First-principles data

Calculations on interstitial Pd in TiAlN2 [I41/amd] (ordered alloy) with PBEsol on r2SCAN geometries (remark: not checked against measurements) yield a Pd defect formation energy (reference: elemental bulk Pd) of 8.89 eV.

With PBEsol, we obtain for adsorbed I* on the (111) facet of Cu [Fm-3m] (hcp-hollow I, 3-fold coordinated by terrace Cu in the middle of a terrace 12.4 Å across, non-reconstructed (557) slab with close-packed A-type edges (square microfacets), 7.6 Å of step per I atom) (remark: not checked against measurements) an energy relative to the most stable terrace site of 0.04 eV.